LaAuZnAs2 (space group P3m1, trigonal), gallium atom occupying a zinc lattice site, 1 in 9 / BEEF-vdW (remark: doubtful: it includes the strain energy of another functional's geometry) / substitution energy: 0.5 eV
Zr2TiMo3N6 (space group P312), O substituting for N, 1 in 18 / GGA-PBEsol / substitution energy: -1.7 eV
Cs2OsCl5Br (space group I4mm, tetragonal), iodine atom occupying a bromine lattice site, 1 in 4 / r2SCAN-L (remark: doubtful: it includes the strain energy of another functional's geometry) / substitution energy: 0.5 eV
cinnabar-type HgSe, germanium atom occupying a selenium lattice site, 1 in 12 / r2SCAN+D3(BJ) / substitution energy: 2.0 eV
PtPd9Au2 (space group P4/mmm, tetragonal), copper atom occupying a palladium lattice site (site 2 of 4), 1 in 18 / HSE (remark: doubtful: the cells may differ in a second way, such as a distortion that only some of them made, so their differences needn't come from the stated change) / substitution energy: -0.4 eV
In5AlP4As2 (space group Pm), Te substituting for P (site 3 of 4), 1 in 16 / PET-OMat-S+D3(BJ) (machine-learned potential) / substitution energy: 0.1 eV
TiNb2Ga4 (space group I4/mmm, tetragonal), tungsten atom occupying a titanium lattice site, 1 in 4 / PET-OMat-S (machine-learned potential) / substitution energy: 2.4 eV
Sc2Pt3CuSi4 (space group P-4m2, tetragonal), silver atom occupying a platinum lattice site (12-fold site), 1 in 12 / r²SCAN / substitution energy: 2.1 eV
hexagonal MoSi2, hafnium atom occupying a molybdenum lattice site, 1 in 9 / r²SCAN / substitution energy: 0.3 eV
Sc5Ge3 (space group P63/mcm, hexagonal), sodium atom occupying a scandium lattice site (15-fold site), 1 in 20 / GGA-PBEsol / substitution energy: 2.1 eV
Mg2YAu2 (space group I4/mmm, tetragonal), silver atom occupying a gold lattice site, 1 in 10 / r²SCAN / substitution energy: 1.2 eV
Hf3Zr2TaN6 (space group P3m1, trigonal), sulfur atom occupying a nitrogen lattice site (site 5 of 6), 1 in 24 / HSE (remark: doubtful: it includes the strain energy of another functional's geometry) / substitution energy: 2.6 eV
rutile GeO2, niobium atom occupying a germanium lattice site, 1 in 8 / r2SCAN+D3(BJ) / substitution energy: -1.9 eV
SrMg2Sn4 (space group P-1, triclinic), germanium atom occupying a tin lattice site (site 4 of 4), 1 in 16 / GGA-PBEsol / substitution energy: 0.1 eV
In3GaPSb3 (space group P1), Si substituting for P, 1 in 4 / r²SCAN (remark: doubtful) / substitution energy: 1.3 eV
Ba3Mg2Al7 (space group C2/m), Cd substituting for Mg, 1 in 6 / GGA-PBEsol / substitution energy: -0.1 eV